Computed values

Task: estimate the HSE06 result for hexagonal dipotassium disulfide (KS) (space group P6<sub>3</sub>/mmc).
Answer: computed VBM–CBM gap 2.7 eV

Task: estimate the PBEsol result for bcc lanthanum metal.
Answer: near-Fermi-level density of states (DOS, window half-width ≈ 0.2 eV) 2.809 states/eV per atom and mean carrier speed at the Fermi energy 3.090 10⁵ m/s

Q: What does PBE give for Ti2VCN2 (space group P-3m1) (remark: doubtful)?
A: The near-Fermi-level density of states (DOS, window half-width ≈ 0.2 eV) is 0.463 states/eV per atom, the direction-averaged Drude plasma frequency is 4.709 eV, the Drude ħω_p (ab-plane component) is 4.705 eV, the unscreened plasma frequency along c is 4.716 eV, the product of resistivity and electron mean free path, averaged over directions is 10.05 10⁻¹⁶ Ω m² and the ab-plane ρ × λ is 9.528 10⁻¹⁶ Ω m².

Task: estimate the MACE-MPA-0 (machine-learned potential) result for orthorhombic TiLaNSe<sub>2</sub> (space group I2<sub>1</sub>2<sub>1</sub>2<sub>1</sub>).
Answer: frequency of the lowest Γ-point optical mode (negative values denote imaginary frequencies) 44.76 1/cm

Q: What does PBE give for monoclinic Co<sub>5</sub>Ru (space group P2/m) (+1% uniaxial strain parallel to [010])?
A: The magnetization M is 1.4 μB per atom.

Task: estimate the PBEsol result for orthorhombic GeSiO<sub>3</sub> (space group Amm2).
Answer: formation energy -1.9 eV per atom

Q: What does PBE+U give for monoclinic V<sub>4</sub>Cr<sub>2</sub>O<sub>11</sub> (space group C2/m)?
A: The maximum spin magnetic moment on a single atom is 3.190 μB.

Task: estimate the PBEsol result for LiInTe2 (space group Imma).
Answer: volume per atom 26 Å3/atom

Q: What does PBE give for tetragonal GeTiO<sub>4</sub> (space group P-42<sub>1</sub>m) (biaxially strained by +1.6% in the (001) plane)?
A: The harmonic mean of the directional hole effective masses is 1.898 m0, the strain energy E<sub>s</sub> is 4.612 meV atom⁻¹ and the avg. in-plane stress (+ = tension) is 4.733 GPa.

Task: estimate the PBE result for trigonal ZnCdMgO<sub>3</sub> (space group P3m1) (+3% uniaxial strain parallel to [0001]).
Answer: computed smallest direct gap 0.444 eV

Task: estimate the PBEsol result for monoclinic Sc<sub>4</sub>O<sub>3</sub>S<sub>3</sub> (space group P2/m).
Answer: volume per atom 15 Å3/atom

As measured, SnO2 (P42/mnm) has a highest zone-centre phonon of 776 cm⁻¹ (rutile, single crystal, B2g, Raman).
Task: estimate the CHGNet 0.3.0 (machine-learned potential) result for rutile SnO2 (space group P42/mnm) (remark: without LO-TO splitting).
Answer: ω<sub>max</sub>(Γ) 662 1/cm